Computed values

| Compound | System | Theory | Remark | Result |
|---|---|---|---|---|
| Pca2_1 Hf0.5Zr0.5O2 (100) slab in vacuum (4 cation layers) | [001] polar axis, Hf and Zr on alternating atomic planes, pristine surfaces | r²SCAN+rVV10 | this method missed its lab check; it may have no barrier to the lower form; only metastable | percent change in the distance between cation planes 1 and 2 with respect to the bulk (counting from the positively polarized surface) 1.4 %; percent change in the distance between cation planes 2 and 3 with respect to the bulk (counting from the positively polarized surface) 1.8 %; percent change in the distance between cation planes 3 and 4 with respect to the bulk (counting from the positively polarized surface) 2.0 % |
| a free-standing (111) film of 2 cation layers cut from polar orthorhombic (Pca21) HfO2 | polar axis c, in-plane lattice relaxed, with areas as cut, bare, faces named by its polarization as cut | r²SCAN+rVV10 | this method missed its lab check; the film left that phase as it relaxed, and what it became depends on the search | percent change in the distance between cation planes 1 and 2 with respect to the bulk (counting from the positively polarized surface) 11.2 % |
| a free-standing (010) film of 8 cation layers cut from monoclinic (P21/c) ZrO2 | bare | r²SCAN+rVV10 | this method missed its lab check | percentage change from bulk in the separation of cation layers 1 and 2 (labelled from the surface inwards, mean of upper and lower faces) -7.9 %; percentage change from bulk in the separation of cation layers 2 and 3 (labelled from the surface inwards, mean of upper and lower faces) 1.6 %; percentage change from bulk in the separation of cation layers 3 and 4 (labelled from the surface inwards, mean of upper and lower faces) -0.4 %; percentage change from bulk in the separation of cation layers 4 and 5 (labelled from the surface inwards, mean of upper and lower faces) 0.4 % |